tetragonal Al2TaZn (P4/mmm), neutral Ta vacancy defect, periodic cell with 32 atoms
functional: DFT-PBEsol
density of electronic states g(E) within roughly 0.4 eV on either side of the Fermi level: 0.324 states/eV per atom

tetragonal InRh3 (I4/mmm)
functional: HISS
density of electronic states g(E) within roughly 0.4 eV on either side of the Fermi level: 0.447 states/eV per atom

orthorhombic Cu3Ge4La2Mn (C222), substitutional Sb impurity at the Ge site (site 1 of 3), sublattice concentration 1/12
functional: DFT-PBEsol
density of electronic states g(E) within roughly 0.4 eV on either side of the Fermi level: 0.447 states/eV per atom
near-EF spin polarization: -14.50 %
net μ_spin per cell: 11.3 Bohr magnetons
largest single-site spin moment (m_max): 3.362 Bohr magnetons

trigonal NbS8SnW2 (P3m1)
functional: DFT-r2SCAN
density of electronic states g(E) within roughly 0.4 eV on either side of the Fermi level: 0.226 states/eV per atom

monoclinic Ag4Cu3Pt (C2/m)
functional: vdW-DF2
density of electronic states g(E) within roughly 0.4 eV on either side of the Fermi level: 0.263 states/eV per atom

orthorhombic SbZr (Cmcm), neutral Zr vacancy defect (10-fold site), periodic cell with 36 atoms
functional: DFT (LDA)
density of electronic states g(E) within roughly 0.4 eV on either side of the Fermi level: 0.684 states/eV per atom

monoclinic PSe2Sr4 (P21/m), substitutional Sb impurity at the P site, sublattice concentration 1/4
functional: BLYP
density of electronic states g(E) within roughly 0.4 eV on either side of the Fermi level: 0.413 states/eV per atom

triclinic AlSr3Zn3 (P-1), neutral Sr vacancy defect (15-fold site), periodic cell with 28 atoms
functional: HISS
density of electronic states g(E) within roughly 0.4 eV on either side of the Fermi level: 0.530 states/eV per atom

tetragonal Mo2TaTi (P4mm), neutral Ti-on-Mo antisite (8-fold site), periodic cell with 32 atoms
functional: DFT-HSE06
density of electronic states g(E) within roughly 0.4 eV on either side of the Fermi level: 0.860 states/eV per atom

monoclinic InPd (C2/m), substitutional Pb impurity at the In site (next to 5 In and 6 Pd), sublattice concentration 1/15
functional: DFT-PBEsol
density of electronic states g(E) within roughly 0.4 eV on either side of the Fermi level: 0.368 states/eV per atom

orthorhombic Al10Hg2NbTaTi2 (Pmm2), dopants far apart
functional: HISS+SOC
density of electronic states g(E) within roughly 0.4 eV on either side of the Fermi level: 0.358 states/eV per atom

orthorhombic CaO4Ti2 (Cmcm)
functional: DFT (LDA)
density of electronic states g(E) within roughly 0.4 eV on either side of the Fermi level: 0.428 states/eV per atom

tetragonal CaHf3Pd12 (P4/mmm), substitutional Y impurity at the Hf site (site 1 of 2), sublattice concentration 1/6
functional: DFT-PBEsol
density of electronic states g(E) within roughly 0.4 eV on either side of the Fermi level: 0.445 states/eV per atom

Mg2Pt9Sb (P4/mmm), Li substituting for Mg, 1 in 8
functional: DFT-HSE06
density of electronic states g(E) within roughly 0.4 eV on either side of the Fermi level: 0.479 states/eV per atom

rhombohedral AlC3RuTi5 (R3m)
functional: optPBE-vdW
density of electronic states g(E) within roughly 0.4 eV on either side of the Fermi level: 0.478 states/eV per atom

tetragonal AsFe2PSr (I4mm)
functional: WC
density of electronic states g(E) within roughly 0.4 eV on either side of the Fermi level: 0.677 states/eV per atom